DFT results

Q: What does r²SCAN give for the (100) surface of BiIrS (P213)?
A: The surface energy per unit area is 1.0 J/m^2.

Q: What does r²SCAN give for a (130)-oriented surface of orthorhombic YAlGeO5 (Pbam)?
A: The surface energy per unit area is 1.6 J/m^2.

Task: estimate the r²SCAN result for a (10-17)-oriented surface of rhombohedral Fe5Co2 (R-3m).
Answer: surface energy per unit area 2.7 J/m^2

Q: What does r2SCAN+rVV10 give for the (001) surface of Rh2Sn (Pnma)?
A: The surface energy per unit area is 2.0 J/m^2.

Q: What does r²SCAN give for a (111)-oriented surface of orthorhombic PbGa2O4 (Ama2)?
A: The surface energy per unit area is 1.1 J/m^2.

Q: What does r²SCAN give for a (321)-oriented surface of cubic Y4Ge3 (I-43d)?
A: The surface energy per unit area is 1.3 J/m^2.

Q: What does r²SCAN give for a (010)-oriented surface of orthorhombic Y3Pd2Zn9 (Immm)?
A: The surface energy per unit area is 1.3 J/m^2.

Task: estimate the r²SCAN result for a (310)-oriented surface of xenotime-type holmium(III) arsenate.
Answer: surface energy per unit area 0.9 J/m^2

Task: estimate the r2SCAN+rVV10 result for a (111)-oriented surface of orthorhombic BaCd (Cmcm).
Answer: surface energy per unit area 0.5 J/m^2

Task: estimate the r2SCAN+rVV10 result for the (010) surface of BaZn2O3 (Cmc21).
Answer: surface energy per unit area 0.9 J/m^2

Task: estimate the r²SCAN result for a (3-2-12)-oriented surface of rhombohedral Ca3BiO6 (R-3) (remark: perhaps lowered by a distortion).
Answer: surface energy per unit area 0.7 J/m^2

Q: What does r2SCAN+rVV10 give for the (100) surface of OsSbTe (P21/c)?
A: The surface energy per unit area is 1.1 J/m^2.

Q: What does r²SCAN give for a (001)-oriented surface of monoclinic ferrous thiocyanate (C2/m)?
A: The surface energy per unit area is 0.0 J/m^2.

Q: What does r²SCAN give for a (221)-oriented surface of orthorhombic Hf2NbIn (Cmcm)?
A: The surface energy per unit area is 1.8 J/m^2.

Task: estimate the GGA-PBEsol result for a (11-23)-oriented surface of hexagonal Laves phase MgIr2.
Answer: surface energy per unit area 2.2 J/m^2

Task: estimate the r2SCAN+rVV10 result for a (10-14)-oriented surface of rhombohedral NaHgF3 (R3c).
Answer: surface energy per unit area 0.5 J/m^2

Q: What does r²SCAN give for a (100)-oriented surface of tetragonal ordered AgGa0.5Al0.5S2 (I-4)?
A: The surface energy per unit area is 0.8 J/m^2.

Task: estimate the r²SCAN result for the (110) surface of zinc-blende BePo (F-43m).
Answer: surface energy per unit area 0.3 J/m^2

Q: What does r²SCAN give for a (0001)-oriented surface of trigonal Y4ZrSi3 (P-31m)?
A: The surface energy per unit area is 1.2 J/m^2.

Q: What does r2SCAN+rVV10 give for a (001)-oriented surface of monoclinic HgGeSe (P2_1/m)?
A: The surface energy per unit area is 0.3 J/m^2.

Task: estimate the r²SCAN result for a (331)-oriented surface of cubic Li4MgPd6Ag4Si16 (F-43m).
Answer: surface energy per unit area 1.0 J/m^2

Task: estimate the r2SCAN+D4 result for a (120)-oriented surface of monoclinic GeSiSe3 (P2_1/c).
Answer: surface energy per unit area 0.2 J/m^2

Q: What does r²SCAN give for a (101)-oriented surface of tetragonal AgCuCdSiTe4 (I-4)?
A: The surface energy per unit area is 0.3 J/m^2.

Task: estimate the r²SCAN result for a (321)-oriented surface of cubic Cu(NH3)Cl (I2_13).
Answer: surface energy per unit area 0.1 J/m^2

Task: estimate the r²SCAN result for a (310)-oriented surface of tetragonal PtSnO4 (I4_1md) (remark: may be polar).
Answer: surface energy per unit area 1.8 J/m^2

Task: estimate the r²SCAN result for a (010)-oriented surface of monoclinic CdZn2Te3 (Cc).
Answer: surface energy per unit area 0.3 J/m^2

Q: What does r2SCAN+rVV10 give for a (201)-oriented surface of tetragonal Tb2MgNi2 (P4/mbm) (no spin)?
A: The surface energy per unit area is 1.4 J/m^2.

Task: estimate the r2SCAN+rVV10 result for a (0001)-oriented surface of rhombohedral CaBi2Se4 (R-3m).
Answer: surface energy per unit area 0.1 J/m^2

Q: What does r2SCAN+rVV10 give for a (10-1)-oriented surface of monoclinic Y2NiZn (P2_1/m) (no spin)?
A: The surface energy per unit area is 1.1 J/m^2.

Task: estimate the r²SCAN result for a (100)-oriented surface of tetragonal LaPd8Cu4 (I4/mmm).
Answer: surface energy per unit area 1.5 J/m^2

Q: What does r2SCAN+rVV10 give for a (110)-oriented surface of tetragonal In2Ga (I4/mcm)?
A: The surface energy per unit area is 0.6 J/m^2.

Task: estimate the r2SCAN+rVV10 result for the (010) surface of In4AsP3 (Amm2).
Answer: surface energy per unit area 0.8 J/m^2